Simulation summary

At the PET-OMat-S (machine-learned potential) level, neutral Ga on the Cu site (GaCu) in hexagonal CaCu2Ga3 in P6/mmm (36-atom cell, from the pure elements) shows a formation energy E_f of 0.33 eV.

At the r²SCAN level, rhombohedral HfZr2Co9 in R-3m shows an E_form of -0.06 eV/atom.

At the r²SCAN level, the (11-20) surface of Sc2In2S in R-3m (5.2 Å film) shows a mean nearest-neighbour distance of 2.643 Å, a slab thickness d between the centres of the outermost atoms of 3.974 Å and a shortest interatomic distance of 2.496 Å.

At the GAM level, tetragonal TiVO4 in I41md shows a net magnetic moment μ of 0.17 μ_B/atom.

At the HSE06 level, hexagonal Y3AuAl3Si2(10-10) in P-62m (17.9 Å film) (remark: doubtful: it includes the strain energy of another functional's geometry) shows a γ_surf of 1.10 J/m^2.

At the PBEsol level, tetragonal GdNbO4 in I41/amd shows a net magnetic moment μ of 1.17 μ_B/atom.

According to PBEsol, neutral Fe on the Ga site (FeGa) in tetragonal Fe2NiGa in P4/mmm (32-atom cell, from the pure elements) has a formation energy E_f of 1.14 eV.

According to r²SCAN, Ta substituting for Nb (next to 5 Nb and 3 W) in Nb4W3 in R-3m (1 in 16) (remark: doubtful) has a length of lattice vector c of 19.65 Å.

At the PET-OMat-S (machine-learned potential) level, monoclinic ordered SrZnIn0.5Ga2.5 in C2 shows a bulk modulus B_0 of 42 GPa.

At the r²SCAN0 level, a Ge dopant on a Si site (GeSi) (site 3 of 4) in monoclinic SiO2 in P21/c (1 in 16) shows a calculated largest E_g near the Fermi energy of 8.505 eV and a calculated gap between the highest occupied and lowest unoccupied levels of 8.505 eV. When undoped SiO2 (phase not stated) is measured, the band gap is 9.0 eV (indirect).

At the r²SCAN level, a neutral Se monovacancy (VSe) (site 5 of 5) in monoclinic Zn7S2Se5 in Cm (42-atom cell) shows an average outward displacement of the defect's nearest neighbors of -0.334 Å and a greatest distance moved by any host atom of 0.649 Å.

At the TM level, a neutral In monovacancy (VIn) (10-fold site) in orthorhombic Sr2In3 in Fdd2 (30-atom cell, In-rich) (remark: doubtful: it includes the strain energy of another functional's geometry) shows a formation energy E_f of 1.13 eV.